BEEF-vdW gives UCs2O2I4 (C2/m, monoclinic) a theoretical energy gap of 0.97 eV. WC gives CoRuZr4 (I422, tetragonal) a theoretical energy gap of 0.00 eV. BEEF-vdW gives Y2Ru3Cu (R-3m) a theoretical energy gap of 0.00 eV. SCAN+rVV10 predicts that Ir4Zn3Sn (I4/mmm) has a theoretical energy gap of 0.00 eV. HSE06 predicts that CuMg2As2O8 (P-1, triclinic) has a theoretical energy gap of 4.10 eV. HSE06 gives MnRh2Cd4 (P4/mmm) (on the lattice of MnRh2Ga4) a theoretical energy gap of 0.00 eV. HSE06 predicts that Zn4SeTe2S (Cm, monoclinic) (+1.6% uniaxial strain parallel to [001]) has a theoretical energy gap of 1.76 eV. LDA predicts that C5H8N4O4 (Cc) (at 6 GPa) has a theoretical energy gap of 2.89 eV. HSE06 predicts that lithium niobite (LiNbO2) (P6_3/mmc, hexagonal) (+3% uniaxial strain parallel to [1-100]) has a theoretical energy gap of 2.14 eV. HSE06 gives silicon carbide (SiC) (P3m1, trigonal) ((11-20) biaxial strain, ε = +2%) a theoretical energy gap of 2.43 eV. When unstrained SiC (α (mainly 6H), P63mc) is measured, the band gap is 2.86 eV (298 K). HSE06 gives CdAg2SiSe4 (Pmn2_1, orthorhombic) a theoretical energy gap of 1.49 eV. LDA gives SnGeSSe3 (P3m1, trigonal) ((0001) biaxial strain, ε = +2.4%) (remark: doubtful: the gap is so narrow that the bands may be crossed or inverted) a theoretical energy gap of 0.05 eV. HSE06 gives CdAl2Co4Mn (Pmmm, orthorhombic) (at the lattice parameters of MnCo4Al2In) a theoretical energy gap of 0.00 eV. r2SCAN+rVV10 gives MnN2Se2 (P-3m1, trigonal) ((0001) plane strained biaxially by +3%, remaining dimensions unchanged) a theoretical energy gap of 0.19 eV. r2SCAN predicts that NbTaZn4O9 (P3c1, trigonal) has a theoretical energy gap of 3.29 eV. HSE06 predicts that GaScHf6N (F-43m, cubic) has a theoretical energy gap of 0.00 eV.